r²SCAN run on ruthenium sesquisilicide (Ru₂Si₃) (space group I4/mmm, No. 139) finished: ΔHf = -0.36 eV per atom
r²SCAN run on HfTi₃Ge₂ (hafnium titanium germanide) (space group Fmm2, No. 42) finished: avg. distance from Ti to its 15 NNs = 3.073 angstrom
HLE17 run on BaBi2O6 (space group P-31m) finished: calculated band gap = 1.79 eV [experiment: optical gap = 1.93 eV (diffuse reflectance)]
OFR2 run on Ge1 Sb1 Sc2 (space group R-3m, No. 166) finished: calculated band gap = 0.00 eV
HSE06 run on A15 niobium-germanium, -0.75% uniaxial strain along [110] finished: DOS near EF (about ±0.2 eV) = 0.902 states/eV per atom, E_strained − E_unstrained = -3.319 meV atom⁻¹, uniaxial tensile stress (negative in compression) = -0.654 GPa
HSE06 run on ScInW₂N₆ (scandium indium tungsten nitride) (space group Pm, No. 6), -3% biaxial strain in the (100) plane, other dimensions held finished: calculated band gap = 2.51 eV
LDA run on InSnTe (space group R-3m) finished: ΔHf = -0.20 eV per atom
PBEsol run on Ga1 S6 Sb2 Sc1 (space group Pm, No. 6) finished: directional harmonic mean hole mass ⟨1/mh*⟩⁻¹ = 0.519 m₀, shear modulus (VRH average) = 16.31 GPa, aggregate Young's modulus Y (VRH) = 41.43 GPa, Voigt-Reuss-Hill Poisson ratio ν_VRH = 0.270, longitudinal sound speed in the polycrystalline material = 3.668 km/s
PBEsol run on Sr₃BiBr₃ (strontium bismuth bromide) (space group Pm-3m, No. 221) finished: electron effective mass = 0.36 m₀
r²SCAN run on La6 S1 Sb3 Se2 (space group C2/m, No. 12), +3% uniaxial strain along [010], other dimensions held finished: average nearest-neighbour interatomic distance = 3.134 angstrom, minimum distance from La to its nearest neighbors = 3.091 angstrom, maximum first-shell La–neighbour separation r_max = 3.260 angstrom
CAM-B3LYP run on I1 Li1 Ni2 O6 (space group R3, No. 146) finished: elastic stiffness coefficient c33 = 174.4 GPa, elastic stiffness coefficient c44 = 43.76 GPa, largest atomic spin magnetic moment = 1.749 Bohr magnetons, Voigt-Reuss-Hill Poisson ratio ν_VRH = 0.267, longitudinal sound speed in the polycrystalline material = 5.900 km/s, polycrystalline shear wave velocity = 3.325 km/s
PET-OMat-S (machine-learned potential) run on intermetallic Pt₃Ni₂ (space group C2/m, No. 12) finished: lowest zone-center optical phonon frequency (negative if imaginary) = 100.6 cm-1
PBEsol run on Ge2 S1 Se3 Sn2 (space group R3m, No. 160), +1.5% uniaxial strain along [11-20] (remark: doubtful: it relaxed to a cell whose proportions differ from the given one's by over 8%; without LO-TO splitting) finished: maximum zone-center phonon frequency (no LO-TO splitting) = 216 cm-1
HISS run on Hg4 Mg1 Se4 Te1 (space group I-4m2, No. 119) finished: calculated minimum direct energy gap = 0.556 eV, directional harmonic mean hole mass ⟨1/mh*⟩⁻¹ = 0.153 m₀
PET-OMAD-S (machine-learned potential) run on intermetallic HfPt₂Ga (space group P6₃/mmc, No. 194) finished: volume per atom = 16.8 Å3/atom
r²SCAN run on Cl2 Hg1 O2 Sn1 Sr1 (space group Cm, No. 8) finished: directional harmonic mean hole mass ⟨1/mh*⟩⁻¹ = 1.854 m₀, shear modulus (VRH average) = 16.39 GPa, aggregate Young's modulus Y (VRH) = 42.99 GPa, Voigt-Reuss-Hill Poisson ratio ν_VRH = 0.312, longitudinal sound speed in the polycrystalline material = 3.268 km/s